Calculated properties

r2SCAN+rVV10 predicts that Ga2BaTe4 [P4/nbm, tetragonal] (at T = 300 K) has a lattice thermal conductivity (a) of 1.5 W/(m K), a lattice thermal conductivity (b) of 1.5 W/(m K) and a lattice thermal conductivity (c) of 2.8 W/(m K).
r2SCAN predicts that V2ScYO8 [I-4m2, tetragonal] (remark: signs depend on the cell's orientation) has a piezoelectric strain coefficient (d15) of -0.1 pC/N and a piezoelectric strain coefficient (d31) of -2.2 pC/N.